DFT results

Q: What does harmonic transition-state theory on r2SCAN+rVV10//rev-vdW-DF2 give for the reaction AlHCl2* → AlCl2* + H* on Al/Co-terminated CoAl(110) (remark: the same calculation in rev-vdW-DF2 missed its lab check on barriers; the slab's lower magnetic state isn't used)?
A: The log10 of the site-normalized backward rate constant in s⁻¹ at unit coverages, 300 °C is 10.9 and the log10 of the reactive sticking coefficient at 300 °C is 0.0.

Task: estimate the harmonic transition-state theory on rev-vdW-DF2 result for the reaction CCO* → C2* + O* on Cu(111) (remark: this method missed its lab check on barriers).
Answer: log10(k1/s⁻¹), forward step, T = 200 °C -20.0, log10(k1/s⁻¹), forward step, T = 300 °C -14.4, log10(k1/s⁻¹), forward step, T = 400 °C -10.5 and log10 of the site-normalized backward rate constant in s⁻¹ at unit coverages, 300 °C -0.2

Task: estimate the r2SCAN meta-GGA result for Y,Ge-codoped m-Hf₀.₅Zr₀.₅O₂ (P21/c), 12.5% Y and 6.25% Ge per cation site, compensating V_O on 3.12% of O sites (stress-free, one quasi-random Hf13Zr13Y4Ge2O62 cell) (remark: not checked against measurements).
Answer: total energy difference with respect to the polar Pca2_1 polymorph -25.0 meV per formula unit

Q: What does r2SCAN meta-GGA give for the Σ27 (552)[1-10] symmetric tilt grain boundary in bcc Nb (remark: not checked against measurements)?
A: The separation work is 3.66 J m⁻².

Q: What does DLPNO-CCSD(T)/CBS//B3LYP-D4 plus ωB97M-V/SMD solvation give for Si-H cleavage by H2O(l) in SiH(SiH₃)₂-H (cluster model for Si) (1 further explicit water, in pure water, direct path with no adduct) (remark: this method missed its lab check)?
A: The G_rel of the reactant complex (RC) at 25 °C, with the infinitely separated reactants set to zero is 21.8 kJ mol⁻¹, the activation free energy ΔG‡ for Si–H scission with Si–O bond formation and 2 H transfers at 25 °C (referenced to infinitely separated reactants) is 176.9 kJ mol⁻¹ and the product-complex free energy at 25 °C, referenced to the free reactants is -20.9 kJ mol⁻¹.

Task: estimate the r2SCAN with half a core hole result for the O atom (of those within 4 Å) whose 1s level changes most at an O vacancy (charge +2) in amorphous InGaZnO4 (cooled at 270 K/ps) (remark: such values missed their lab check; a learned potential made the glass; some sites aren't minima in HSE06; some sites include a lasting rearrangement of the glass).
Answer: mean O K-edge XAS centroid shift over 16 sites, relative to the same atom in the defect-free structure -0.06 eV, first-moment (centroid) shift ΔE of the O K-edge absorption versus the same atom in the defect-free host, lowest of 16 sites -0.62 eV, highest value over 16 sites of the oxygen K-edge X-ray absorption centroid shift, referenced to the same atom without the defect 0.37 eV, 1σ scatter of the O K-edge XAS center-of-gravity shift over 16 sites 0.25 eV, site-averaged oxygen K-edge X-ray absorption centroid shift (3 sites bonded to 1 indium and 2 gallium atoms, each referenced to the same atom without the defect) -0.15 eV and shift of the centroid of the O K-edge absorption (relative to the same atom without the defect, mean over the 4 sites where it's bonded to 1 In, 1 Ga and 2 Zn) -0.13 eV

Q: What does r2SCAN + Landauer transport give for hcp Ti(0001) (bottom) / RuAl(110) in the CsCl structure (top) (listed from the bottom up, matched at 10:6 surface cells, strained by up to 0.8%, each crystal's close-packed rows turned from the last one's by 19°) (remark: this method missed its lab check on sharp joins of pure metals; an idealized interface; may not be converged)?
A: The specific resistance is 3.74 fΩ m², the mean reflection coefficient for electrons arriving from the bottom Ti layer is 69.7 %, the mean electron reflection probability, upper RuAl side is 84.9 % and the Landauer conductance per unit area is 0.2064 ×10¹⁵ S/m².

Task: estimate the HSE06 on r2SCAN+rVV10 geometries result for 4H-structured AgTaO₃ (stress-free, space group P-62c) (remark: not checked against measurements; the 4H hexagonal cell's phonons weren't tested).
Answer: calculated E_gap 2.4 eV

Task: estimate the r2SCAN+rVV10 result for a freestanding (010)-oriented monoclinic Hf₀.₅Zr₀.₅O₂ (P21/c) thin film with a thickness of 6 cation layers (Hf and Zr in alternate planes, with 1 × (3 O replaced by 2 N) on each face per 27 Å² cell) (remark: not checked against measurements).
Answer: surface energy γ (mean of both faces, relative to the crystal and free NH3 and H2O at 0 K) 5.4 J m⁻², total energy referenced to the monoclinic (P21/c) bulk crystal and isolated NH₃ and H₂O at T = 0 K 1488.0 meV per cation, E_sub per 2 N replacing 3 O (bare film reference, NH₃ source, H₂O by-product, negative if favorable) 6.130 eV, abs. face-to-face vacuum-level offset 2.08 eV and IP − IP_bare (each from the bulk valence band edge and averaged over both faces) -1.01 eV

Q: What does HSE06+rVV10 on r2SCAN+rVV10 geometries give for single Nb adatom on a free-standing pristine 1H-WS₂ monolayer (remark: the same calculation in r2SCAN+rVV10 missed its lab check; a lower state that displaces an atom of the sheet isn't counted)?
A: The E_bind at the most favourable binding site, free-atom reference, positive when bound is 2.10 eV.

Q: What does rev-vdW-DF2 with HSE06 band edges give for Sn on Bi's site in Aurivillius-phase SrBi2Ta2O9 (space group Cmc21) (with the pure elements as reservoirs) (remark: not checked against measurements)?
A: The defect formation enthalpy with the Fermi energy at midgap is 0.05 eV and the favored charge state for the Fermi level at the gap center is 1 e.

Q: What does RPBE//rev-vdW-DF2 give for the reaction cyclo[CH(SiH3)CHCHCHCH]* → (Cp)* + SiH3* on Si-terminated Mo3Si(110)?
A: The forward activation barrier from the adsorbed reactant is 0.32 eV and the apparent activation barrier, referenced to the gas-phase reactant is -0.33 eV.

Task: estimate the optB86b-vdW on r2SCAN geometries result for vacancy-assisted Cu migration in NV₂ (space group P3̄1m) (on V's site, paired with a vacancy of V) (remark: the same calculation in r2SCAN missed its lab check).
Answer: extrinsic diffusion activation energy (fixed vacancy concentration) 2.39 eV

Q: What does r2SCAN meta-GGA give for the γ-line for a rigid shift of 1/2[11̄0] on the (110) plane of NiSi₂ (space group Fm3̄m) (between atomic planes 1.90 Å apart) (remark: not checked against measurements)?
A: The unstable stacking energy, atoms relaxed only perpendicular to the fault plane is 1585 mJ/m², the normalised shear displacement at the peak of the γ-line, out-of-plane relaxation only is 0.5 and the theoretical shear strength from the maximum slope of the γ-surface slip path, with relaxation only perpendicular to the slip plane is 15.85 GPa.

Task: estimate the scalar-relativistic MP2 result for a neutral Ar atom interacting with a neutral Sn atom in vacuum (lowest electronic state found, classical scattering by the repulsive part of the potential, by centre-of-mass energy) (remark: not checked against measurements).
Answer: MTCS at 100 eV 4.58 Å², MTCS at 300 eV 2.67 Å², MTCS at 1000 eV 1.38 Å² and MTCS at 3000 eV 0.675 Å²

Task: estimate the HISS result for Si on C's site near the interface of SiO2 on 4H-SiC(11-20) (6.8 Å into the 4H-SiC from interface 2, at a site bonded to 4 Si, Fermi level at the VBM of 4H-SiC, against Si and graphite) (remark: one site in one model; not checked against measurements).
Answer: defect formation energy E_f for q = +2 3.92 eV, defect formation energy E_f for q = +1 3.84 eV and defect formation energy E_f for q = 0 4.26 eV